Formula & Symmetry & Case & Method & Calculated energy gap [eV] \\
\hline
monoclinic NbWMo$_2$S$_8$ & Cm & at a pressure of 4.5 GPa & GFN1-xTB (tight binding) & 0.0 \\